Benchmark for ZnP4 (P41212)

### Lattice constant c
| source | value | notes |
|---|---|---|
| measured | 14.54 Å | - |
| PBEsol | 14.39 Å | calculated |
| r2SCAN | 14.51 Å | calculated |

### Lattice constant a
| source | value | notes |
|---|---|---|
| measured | 5.015 Å | - |
| r2SCAN | 5.013 Å | calculated |
| PBEsol | 4.965 Å | calculated |